crystal & symmetry & case & method & remark & result \\
\hline
WC & P-6m2 & randomly placed H atoms on C sites, 5.9 per 100 lattice sites, or 12% of the C sites & PBEsol & - & shortest H–H distance 1.86 Å; minimum H–C nearest-neighbor distance 2.34 Å; minimum H–W nearest-neighbor distance 1.84 Å; shortest C–C distance 2.79 Å; minimum C–W nearest-neighbor distance 2.13 Å; shortest W–W distance 2.65 Å \\
Co & P63/mmc & randomly placed interstitial H atoms, 6.2 per 100 lattice sites, begun with parallel moments & PBEsol & - & shortest H–H distance 2.47 Å; minimum H–Co nearest-neighbor distance 1.75 Å; shortest Co–Co distance 2.38 Å \\
NTa$_{2}$ & P$\bar{3}$m1 & H randomly substituted for N, defect-to-lattice-site ratio 6.1:100, corresponding to 18% of the nitrogen positions & PBEsol & - & shortest H–H distance 2.96 Å; minimum H–N nearest-neighbor distance 2.98 Å; minimum H–Ta nearest-neighbor distance 2.12 Å; shortest N–N distance 3.01 Å; minimum N–Ta nearest-neighbor distance 2.13 Å; shortest Ta–Ta distance 2.91 Å \\
TaN & Fm-3m & randomly placed H atoms on N sites, 12.0 per 100 lattice sites, or 24% of the N sites & PBEsol & the perfect host distorts too & shortest H–H distance 2.89 Å; minimum H–N nearest-neighbor distance 2.96 Å; minimum H–Ta nearest-neighbor distance 1.99 Å; shortest N–N distance 2.80 Å; minimum N–Ta nearest-neighbor distance 2.09 Å; shortest Ta–Ta distance 2.75 Å \\